Cr2CoGa (Immm) was studied in r2SCAN, harmonic, where its lowest optical phonon at Γ (negative if imaginary) by r2SCAN equals 155 cm⁻¹, its highest phonon at Γ without the LO shift by r2SCAN equals 302 cm⁻¹, its lowest phonon among the waves that double the cell (negative if imaginary) by r2SCAN equals 117 cm⁻¹, its most imaginary phonon (negative, or 0 if there is none) by r2SCAN equals 0 cm⁻¹, its top of the phonon spectrum by r2SCAN equals 302 cm⁻¹ and its mean phonon frequency by r2SCAN equals 209 cm⁻¹.
Within r2SCAN, harmonic, Th3SeS2 (P-3m1) is found to have a lowest optical phonon at Γ (negative if imaginary) by r2SCAN of 80 cm⁻¹, a highest phonon at Γ without the LO shift by r2SCAN of 297 cm⁻¹, a lowest phonon among the waves that double the cell (negative if imaginary) by r2SCAN of 39 cm⁻¹, a most imaginary phonon (negative, or 0 if there is none) by r2SCAN of 0 cm⁻¹, a top of the phonon spectrum by r2SCAN of 297 cm⁻¹ and a mean phonon frequency by r2SCAN of 165 cm⁻¹.
Pb3(PO4)2 (C2/c) was studied in r2SCAN, harmonic, where its lowest optical phonon at Γ (negative if imaginary) by r2SCAN equals 33 cm⁻¹, its highest phonon at Γ without the LO shift by r2SCAN equals 1053 cm⁻¹, its lowest phonon among the waves that double the cell (negative if imaginary) by r2SCAN equals 16 cm⁻¹, its most imaginary phonon (negative, or 0 if there is none) by r2SCAN equals 0 cm⁻¹, its top of the phonon spectrum by r2SCAN equals 1100 cm⁻¹ and its mean phonon frequency by r2SCAN equals 395 cm⁻¹.
Within r2SCAN, harmonic, Co3Ni (P63/mmc) is found to have a lowest optical phonon at Γ (negative if imaginary) by r2SCAN of 131 cm⁻¹, a highest phonon at Γ without the LO shift by r2SCAN of 296 cm⁻¹, a lowest phonon among the waves that double the cell (negative if imaginary) by r2SCAN of 111 cm⁻¹, a most imaginary phonon (negative, or 0 if there is none) by r2SCAN of 0 cm⁻¹, a top of the phonon spectrum by r2SCAN of 311 cm⁻¹ and a mean phonon frequency by r2SCAN of 216 cm⁻¹.
cubic RbPbCl3 was studied in r2SCAN+rVV10, harmonic, where its lowest optical phonon at Γ (negative if imaginary) by r2SCAN equals -40 cm⁻¹, its highest phonon at Γ without the LO shift by r2SCAN equals 148 cm⁻¹, its lowest phonon among the waves that double the cell (negative if imaginary) by r2SCAN equals -63 cm⁻¹, its most imaginary phonon (negative, or 0 if there is none) by r2SCAN equals -63 cm⁻¹ and its top of the phonon spectrum by r2SCAN equals 278 cm⁻¹.
Fe7Co8Sn (Pm-3m) was studied in r2SCAN, harmonic, where its lowest optical phonon at Γ (negative if imaginary) by r2SCAN equals 145 cm⁻¹, its highest phonon at Γ without the LO shift by r2SCAN equals 318 cm⁻¹, its lowest phonon among the waves that double the cell (negative if imaginary) by r2SCAN equals 108 cm⁻¹, its most imaginary phonon (negative, or 0 if there is none) by r2SCAN equals 0 cm⁻¹, its top of the phonon spectrum by r2SCAN equals 319 cm⁻¹ and its mean phonon frequency by r2SCAN equals 220 cm⁻¹.
Within r2SCAN+rVV10, harmonic, Ba2AuSb (Fm-3m) is found to have a lowest optical phonon at Γ (negative if imaginary) by r2SCAN of 43 cm⁻¹, a highest phonon at Γ without the LO shift by r2SCAN of 103 cm⁻¹, a lowest phonon among the waves that double the cell (negative if imaginary) by r2SCAN of 33 cm⁻¹, a most imaginary phonon (negative, or 0 if there is none) by r2SCAN of 0 cm⁻¹, a top of the phonon spectrum by r2SCAN of 130 cm⁻¹ and a mean phonon frequency by r2SCAN of 69 cm⁻¹.
Within r2SCAN, harmonic, Mo3C2H (P63/mmc) is found to have a lowest optical phonon at Γ (negative if imaginary) by r2SCAN of 94 cm⁻¹, a highest phonon at Γ without the LO shift by r2SCAN of 1000 cm⁻¹, a lowest phonon among the waves that double the cell (negative if imaginary) by r2SCAN of 52 cm⁻¹, a most imaginary phonon (negative, or 0 if there is none) by r2SCAN of 0 cm⁻¹, a top of the phonon spectrum by r2SCAN of 1029 cm⁻¹ and a mean phonon frequency by r2SCAN of 472 cm⁻¹.
Mg2NbN3 (P21/c) was studied in r2SCAN, harmonic, where its lowest optical phonon at Γ (negative if imaginary) by r2SCAN equals 97 cm⁻¹, its highest phonon at Γ without the LO shift by r2SCAN equals 758 cm⁻¹, its lowest phonon among the waves that double the cell (negative if imaginary) by r2SCAN equals 66 cm⁻¹, its most imaginary phonon (negative, or 0 if there is none) by r2SCAN equals 0 cm⁻¹, its top of the phonon spectrum by r2SCAN equals 786 cm⁻¹ and its mean phonon frequency by r2SCAN equals 397 cm⁻¹.
Within r2SCAN, harmonic, Mo2B2O9 (P21/c) is found to have a lowest optical phonon at Γ (negative if imaginary) by r2SCAN of 28 cm⁻¹, a highest phonon at Γ without the LO shift by r2SCAN of 1483 cm⁻¹, a lowest phonon among the waves that double the cell (negative if imaginary) by r2SCAN of -32 cm⁻¹, a most imaginary phonon (negative, or 0 if there is none) by r2SCAN of -32 cm⁻¹ and a top of the phonon spectrum by r2SCAN of 1501 cm⁻¹.
Within r2SCAN, harmonic, Lu3MgZrN5 (Cm) (element: Mg) is found to have a lowest optical phonon at Γ (negative if imaginary) by r2SCAN of 122 cm⁻¹, a highest phonon at Γ without the LO shift by r2SCAN of 579 cm⁻¹, a lowest phonon among the waves that double the cell (negative if imaginary) by r2SCAN of 79 cm⁻¹, a most imaginary phonon (negative, or 0 if there is none) by r2SCAN of 0 cm⁻¹, a top of the phonon spectrum by r2SCAN of 638 cm⁻¹ and a mean phonon frequency by r2SCAN of 318 cm⁻¹.
Within r2SCAN+rVV10, harmonic, Li16Ba3Te11 (R-3m) is found to have a lowest optical phonon at Γ (negative if imaginary) by r2SCAN of 16 cm⁻¹, a highest phonon at Γ without the LO shift by r2SCAN of 351 cm⁻¹, a lowest phonon among the waves that double the cell (negative if imaginary) by r2SCAN of 8 cm⁻¹, a most imaginary phonon (negative, or 0 if there is none) by r2SCAN of 0 cm⁻¹, a top of the phonon spectrum by r2SCAN of 382 cm⁻¹ and a mean phonon frequency by r2SCAN of 186 cm⁻¹.
Within r2SCAN, harmonic, HgZnF4 (Cmc21) is found to have a lowest optical phonon at Γ (negative if imaginary) by r2SCAN of 41 cm⁻¹, a highest phonon at Γ without the LO shift by r2SCAN of 486 cm⁻¹, a lowest phonon among the waves that double the cell (negative if imaginary) by r2SCAN of -104 cm⁻¹, a most imaginary phonon (negative, or 0 if there is none) by r2SCAN of -104 cm⁻¹ and a top of the phonon spectrum by r2SCAN of 486 cm⁻¹.
Within r2SCAN, harmonic, Sc2Sn (P63/mmc) is found to have a lowest optical phonon at Γ (negative if imaginary) by r2SCAN of 83 cm⁻¹, a highest phonon at Γ without the LO shift by r2SCAN of 251 cm⁻¹, a lowest phonon among the waves that double the cell (negative if imaginary) by r2SCAN of 69 cm⁻¹, a most imaginary phonon (negative, or 0 if there is none) by r2SCAN of 0 cm⁻¹, a top of the phonon spectrum by r2SCAN of 260 cm⁻¹ and a mean phonon frequency by r2SCAN of 157 cm⁻¹.
Rb2ScSbSe4 (R-3m) was studied in r2SCAN, harmonic, where its lowest optical phonon at Γ (negative if imaginary) by r2SCAN equals 33 cm⁻¹, its highest phonon at Γ without the LO shift by r2SCAN equals 267 cm⁻¹, its lowest phonon among the waves that double the cell (negative if imaginary) by r2SCAN equals 21 cm⁻¹, its most imaginary phonon (negative, or 0 if there is none) by r2SCAN equals 0 cm⁻¹, its top of the phonon spectrum by r2SCAN equals 275 cm⁻¹ and its mean phonon frequency by r2SCAN equals 113 cm⁻¹.
Si2ON2 (Cmc21) was studied in r2SCAN, harmonic, where its lowest optical phonon at Γ (negative if imaginary) by r2SCAN equals 185 cm⁻¹, its highest phonon at Γ without the LO shift by r2SCAN equals 1081 cm⁻¹, its lowest phonon among the waves that double the cell (negative if imaginary) by r2SCAN equals 87 cm⁻¹, its most imaginary phonon (negative, or 0 if there is none) by r2SCAN equals 0 cm⁻¹, its top of the phonon spectrum by r2SCAN equals 1228 cm⁻¹ and its mean phonon frequency by r2SCAN equals 609 cm⁻¹.
Cd2SiO4 (I4/mmm) was studied in r2SCAN, harmonic, where its lowest optical phonon at Γ (negative if imaginary) by r2SCAN equals 102 cm⁻¹, its highest phonon at Γ without the LO shift by r2SCAN equals 795 cm⁻¹, its lowest phonon among the waves that double the cell (negative if imaginary) by r2SCAN equals -294 cm⁻¹, its most imaginary phonon (negative, or 0 if there is none) by r2SCAN equals -294 cm⁻¹ and its top of the phonon spectrum by r2SCAN equals 915 cm⁻¹.
HfCuAsSe (P3m1) (element: Cu) was studied in r2SCAN, harmonic, where its lowest optical phonon at Γ (negative if imaginary) by r2SCAN equals 105 cm⁻¹, its highest phonon at Γ without the LO shift by r2SCAN equals 257 cm⁻¹, its lowest phonon among the waves that double the cell (negative if imaginary) by r2SCAN equals 35 cm⁻¹, its most imaginary phonon (negative, or 0 if there is none) by r2SCAN equals 0 cm⁻¹, its top of the phonon spectrum by r2SCAN equals 282 cm⁻¹ and its mean phonon frequency by r2SCAN equals 153 cm⁻¹.
CaY2Po4 (C2/m) was studied in r2SCAN+rVV10, harmonic, where its lowest optical phonon at Γ (negative if imaginary) by r2SCAN equals 48 cm⁻¹, its highest phonon at Γ without the LO shift by r2SCAN equals 191 cm⁻¹, its lowest phonon among the waves that double the cell (negative if imaginary) by r2SCAN equals 24 cm⁻¹, its most imaginary phonon (negative, or 0 if there is none) by r2SCAN equals 0 cm⁻¹, its top of the phonon spectrum by r2SCAN equals 198 cm⁻¹ and its mean phonon frequency by r2SCAN equals 99 cm⁻¹.